Calculated properties

GaBBi2 [P3m1] by PET-MAD-S 1.6 (machine-learned potential) -> wavenumber of the lowest-lying optical phonon at the Brillouin zone centre (negative if imaginary) 43.57 cm-1
In2NAs [R3m], +3% (11-20) biaxial strain, out-of-plane dimension fixed by PET-MAD-S 1.6 (machine-learned potential) -> E_strain 21.87 meV atom⁻¹, avg. in-plane stress (+ = tension) 4.996 GPa